{"formula": "H_i in a melt-quenched a-InGaZnO4 model, dT/dt = -270 K/ps during the quench", "case": "structure 8, 168 atoms per cell, EF = EC, μ = ½E(H2)", "xc": "HISS", "remark": "a learned potential made the glass; the activation energy is too high, to judge by measurements; the highest saddle's energy is only estimated", "formation plus migration energy for long-range diffusion, from the lowest-energy site, charge state +1 [eV]": 0.65}